{"formula": "zircon-type ZrSiO₄", "case": "nitrogen-nitrogen pair (N(O)–N(O)), q = -1, S = 1/2, approximately C1 symmetry", "xc": "r2SCAN on HSE06 geometries", "remark": "this charge is never the stable one", "net spin on all the N atoms [electrons]": 0.90, "net spin on all the O atoms [electrons]": 0.10, "net spin on all the Si atoms [electrons]": 0.01, "net spin on all the Zr atoms [electrons]": -0.01}
{"formula": "monoclinic ZrO₂", "sg": "P2₁/c, No. 14", "case": "nitrogen-scandium pair (N(O)–Sc(Zr)), -1 charge state, spin-1/2, at the O site with 4 Zr neighbors at an average distance of 2.21 Å, near-C1 symmetry", "xc": "PBEsol on HSE06 geometries", "remark": "this charge is never the stable one", "net spin on all the N atoms [electrons]": 0.71, "net spin on all the O atoms [electrons]": 0.28, "net spin on all the Sc atoms [electrons]": 0.02, "net spin on all the Zr atoms [electrons]": 0.00}
{"formula": "diamond cubic Si", "sg": "Fd-3m", "case": "N on Si's site next to S on Si's site, charge 0, spin 1/2, about C3v symmetry", "xc": "DD-PBE0 on HSE06 geometries", "remark": "the cell is far too small for this state; sensitive to the k-mesh", "net spin on all the N atoms [electrons]": 0.02, "net spin on all the S atoms [electrons]": 0.03, "net spin on all the Si atoms [electrons]": 0.96}